Task: estimate the rev-vdW-DF2//r2SCAN+rVV10 result for MoO2Cl2 adsorbed on a full inhibitor layer of (dimethylamino)trimethylsilane (bound by SiMe3(NMe2) + H* → SiC3H9* + C2H7N; 2.8 per nm²) on hydroxylated wurtzite ZnO(0001), with 5.6 bridging OH per nm² (1.44 nm² cell) (remark: not checked against measurements; the polar slab has an unscreened field).
Answer: adsorption energy of the intact molecule, negative when bound -0.24 eV

Q: What does transition-state theory on r2SCAN+rVV10 give for the reaction Ru(tmm)(CO)3 → Ru(tmm)(CO)2* + CO* (Ru(tmm)(CO)3 = tricarbonyl(trimethylenemethane)ruthenium) at a full inhibitor layer of butyltrihydroxysilane (bound by Si(nBu)(OH)3 → SiC4H11O3* + ½ H2; 5.4 per nm²), less one molecule per cell, on bare Cu(111) (1.48 nm² cell, gas at 10 Pa) (remark: not checked against measurements; a lower path may exist; a surface atom is drawn up, over an unknown barrier; from a constrained structure, not a true saddle; the final products' energy is unknown; the inhibitors move aside, over an unknown barrier; the reference layer relaxed to a lower form; with estimated vibrations)?
A: The log₁₀ of the net reaction rate per surface site (s⁻¹) at 150 °C, side reactions ignored is -47.0, the log₁₀ of the net reaction rate per surface site (s⁻¹) at 250 °C, side reactions ignored is -38.3 and the log₁₀ of the net reaction rate per surface site (s⁻¹) at 350 °C, side reactions ignored is -32.3.

Task: estimate the rev-vdW-DF2//r2SCAN+rVV10 result for the reaction Ir(MeCp)(chd) → Ir(chd)* + MeCp* (Ir(MeCp)(chd) = (1,3-cyclohexadiene)(methylcyclopentadienyl)iridium) on bare ruthenium(0001) (1.01 nm² supercell) (remark: not checked against measurements).
Answer: ΔE_rxn (separated reactants → adsorbed products, surface annealed) -3.73 eV

Task: estimate the transition-state theory on r2SCAN+rVV10 result for the reaction [C4H9S]* + Ru(EtCp)2 → EtCp* + [C4H9S]Ru(EtCp) (Ru(EtCp)2 = bis(ethylcyclopentadienyl)ruthenium) at a full inhibitor layer of butanethiol (bound by BuSH → C4H9S* + ½ H2; 5.3 per nm²), less one molecule per cell, on W(110) + (2×1)-O(3-fold hollow) at θ = 1/2 (supercell area 1.70 nm², p_gas = 10 Pa) (remark: not checked against measurements; a lower path may exist; from a constrained structure, not a true saddle; the final products' energy is unknown; the reference layer relaxed to a lower form; with estimated vibrations).
Answer: log₁₀ of the net reaction rate per surface site (s⁻¹) at 150 °C, side reactions ignored -48.1, log₁₀ of the net reaction rate per surface site (s⁻¹) at 250 °C, side reactions ignored -39.1 and log₁₀ of the net reaction rate per surface site (s⁻¹) at 350 °C, side reactions ignored -32.9